{"formula": "gaseous TaMe⁺", "case": "quartet, cation of: methyltantalum", "xc": "PBE0-D3(BJ)//ωB97X-D3(BJ)", "remark": "the doublet is spin-contaminated, so the true gap may differ much", "electronic energy of the doublet relative to the quartet [eV]": 0.37}
{"formula": "gas-phase reaction of MoCl4 with NH3 giving the oxidative-addition product MoH(NH2)Cl4", "xc": "PW6B95-D3(BJ)//ωB97X-D3(BJ)", "remark": "the same calculation in ωB97M-V missed its lab check on transition metals' reaction enthalpies; a species has a lower, rearranged form", "reaction enthalpy at 298 K [kJ/mol]": 110.1}